{"compound": "Re2C", "space_group": "P63/mmc", "method": "LAK", "density of states within about 0.4 eV of the Fermi level [states/eV per atom]": 0.229}
{"compound": "tetragonal Mo6IrCu", "space_group": "P4/mmm", "method": "RPBE", "density of states within about 0.4 eV of the Fermi level [states/eV per atom]": 0.843}
{"compound": "Ge3Si3P4As2", "system": "S(As) (next to 2 Ge and 1 Si) in a sheet, sublattice concentration 1/6", "method": "GGA-PBEsol", "remark": "doubtful", "work function [eV]": 3.95}
{"compound": "monoclinic HfTi5N6", "space_group": "P2/m", "system": "neutral V(N) (site 3 of 4), 24-atom supercell, referenced to the pure elements", "method": "r²SCAN", "defect formation energy [eV]": 3.19}
{"compound": "monoclinic NbMoS4", "space_group": "C2/m", "system": "two-dimensional crystal, 2-layer-thick film", "method": "PBE+D3(BJ)", "cleavage energy [J/m2]": 0.59}
{"compound": "corundum-type In2O3(0001)", "system": "9.8 Å thick film", "method": "GGA-PBEsol", "calculated band gap [eV]": 1.29, "measured": "bulk In2O3 (corundum type, R-3c): band gap = 3.0 eV (approximate)"}
{"compound": "MgO(0 0 1)", "system": "4.2 Å thick film", "method": "r²SCAN", "surface energy [J/m2]": 1.10, "measured": "surface energy = 1.15 J/m² ((001) face, extrapolated to 0 K)"}
{"compound": "Li2MnCoAs2", "space_group": "P-4m2", "system": "(001) surface, 18.7 Å film", "method": "PET-OMat-S (machine-learned potential)", "surface energy [J/m2]": 0.29}
{"compound": "rhombohedral W2S3Te", "space_group": "R3m", "system": "Ga(W) (next to 3 S and 3 Te), sublattice concentration 1/8", "method": "PBE+D3(BJ)", "lattice constant a [Å]": 3.238, "lattice constant c [Å]": 37.89, "mean distance from the doped site to its 6 nearest neighbours [Å]": 2.583, "change in volume per atom [%]": 1.994}
{"compound": "IrNiCuAl3", "space_group": "P4mm", "system": "neutral Al-on-Ir antisite, 24-atom cell, from the pure elements", "method": "GGA-PBE", "defect formation energy [eV]": 2.28}
{"compound": "tetragonal BeNi", "space_group": "P4/mmm", "system": "neutral H(i), 32-atom supercell at -0.8% (001) epitaxial strain", "method": "GGA-PBE", "density of states within about 0.4 eV of the Fermi level [states/eV per atom]": 0.389}
{"compound": "In2Al3P4As", "space_group": "Imm2", "method": "GGA-PBE", "remark": "doubtful: it includes the strain energy of another functional's geometry", "energy of formation [eV/atom]": -0.48}
{"compound": "tetragonal RuPt4(1 1 0)", "space_group": "I4/mmm", "system": "7.8 Å thick film", "method": "GGA-PBEsol", "work function [eV]": 5.61}
{"compound": "wurtzite BeO(10-10)", "space_group": "P6_3mc", "system": "4.7 Å thick film", "method": "MACE-MPA-0 (machine-learned potential)", "surface energy [J/m2]": 0.76}
{"compound": "orthorhombic Ta2O5", "space_group": "Pbam", "system": "Hf(Ta), sublattice concentration 1/8", "method": "GGA-PBEsol", "remark": "doubtful", "substitution energy [eV]": 0.56}
{"compound": "monoclinic Sn2PtS3Se3", "space_group": "Cm", "system": "two-dimensional crystal, 2-layer-thick film", "method": "r2SCAN+rVV10", "hole mass (harmonic mean over directions) [m_e]": 0.409}
{"compound": "Al", "space_group": "Fm-3m", "method": "r²SCAN", "density of states within about 0.4 eV of the Fermi level [states/eV per atom]": 0.392}
{"compound": "rhombohedral Cr2Se3", "space_group": "R-3", "system": "Sn(Cr) (site 1 of 3), doped with 25% tin", "method": "PBEsol+SOC", "density of states within about 0.4 eV of the Fermi level [states/eV per atom]": 0.320, "net spin moment of the cell [μB]": 8.682, "largest spin moment on one atom [μB]": 2.883}
{"compound": "orthorhombic CdHg2Zn2Te5", "space_group": "Imm2", "method": "GGA-PBE", "remark": "doubtful: the gap is so narrow that the bands may be crossed or inverted", "calculated band gap [eV]": 0.07}
{"compound": "trigonal WSeTe", "space_group": "P-3m1", "system": "two-dimensional crystal, 1-layer slab", "method": "DFT-LDA", "remark": "doubtful", "ionization energy [eV]": 5.40}
{"compound": "monoclinic Pd2AuAgCu2Sn2", "space_group": "Pm", "method": "WC", "volume [Å³/atom]": 16.2}
{"compound": "monoclinic In3GaTe2Se2", "space_group": "Cm", "system": "two-dimensional crystal, 1-layer slab", "method": "PBE0@PBE", "remark": "doubtful", "electron affinity [eV]": 3.82}
{"compound": "monoclinic Mg3Zn2O5(1 0 0)", "space_group": "C2/m", "system": "17.5 Å thick film", "method": "GGA-PBE", "mean distance to the nearest neighbour [Å]": 2.057, "distance between the film's outermost nuclei [Å]": 16.57, "shortest distance between two atoms [Å]": 1.877}
{"compound": "monoclinic PtPdSe2S2", "space_group": "P2_1/c", "method": "GGA-PBEsol", "shortest distance between two atoms [Å]": 2.144}
{"compound": "rock-salt SrS", "space_group": "Fm-3m", "system": "(001) surface, 17.7 Å film", "method": "HSEsol", "electron affinity [eV]": 2.02}
{"compound": "trigonal CdZnSSe(11-20)", "space_group": "P3m1", "system": "4.1 Å thick film", "method": "MACE-MPA-0 (machine-learned potential)", "surface energy [J/m2]": 0.23}
{"compound": "trigonal InGaAlP3", "space_group": "P3m1", "method": "HSE06@PBE", "calculated band gap [eV]": 1.95}
{"compound": "monoclinic GaAlNP(0 1 0)", "space_group": "Cm", "system": "5.2 Å thick film", "method": "WC", "electron affinity [eV]": 3.95}
{"compound": "Pb8Se5S3", "system": "two-dimensional crystal", "method": "optB88-vdW", "mean electron mass [m_e]": 0.15}
{"compound": "tetragonal CdIn2Se4", "space_group": "P-42m", "method": "DFT-LDA", "volume [Å³/atom]": 27.4}
{"compound": "trigonal Au3Mg2", "space_group": "P-3m1", "method": "GGA-PBEsol", "lattice constant a [Å]": 4.491, "lattice constant c [Å]": 5.607}
{"compound": "diamond cubic Sn(1 1 0)", "system": "H-passivated thin film, t = 4.7 Å", "method": "rVV10", "remark": "doubtful: it includes the strain energy of another functional's geometry", "surface energy relative to the bulk and H2 molecules [J/m²]": 0.616}